Simulation summary

Formula; System; Functional; Remark; Result
otherwise H-covered Ge(001)-2×1; reaction Sb(CH3)3(g) → Sb(CH3)2* + CH3* (dissociative adsorption) at the two atoms of one dimer (bare Ge and bare Ge), 2.56 nm² cell; transition-state theory on HSE06-D3(BJ)//r2SCAN+rVV10; "r2SCAN+rVV10 missed its lab check on barriers; one fragment hasn't reached its own site"; "log10(rate/s⁻¹) per free site from the gas at 1 Torr, 500 °C 0.1; log10(k/s⁻¹) from the adsorbed state at 300 °C -2.3; log10(k/s⁻¹) from the adsorbed state at 400 °C -0.1; log10(k/s⁻¹) from the adsorbed state at 500 °C 1.5"
bare α-quartz SiO₂(0001) reconstructed into surface Si–O–Si bridges; "etch step (*O)SiF3 + HCl(g) → *OH + SiClF3(g) (HCl breaking the last Si-O back bond; once the site has reacted with 3 HF), supercell cross-section 1.44 nm²"; transition-state theory on RPBE//r2SCAN+rVV10; r2SCAN+rVV10 missed its lab check on barriers; "log10(r/s⁻¹) for barrier crossing per vacant site from the gas at 1 Torr and 25 °C -23.3; log10(r/s⁻¹) for barrier crossing per vacant site from the gas at 1 Torr and 250 °C -12.4; log10(r/s⁻¹) for barrier crossing per vacant site from the gas at 1 Torr and 600 °C -6.5"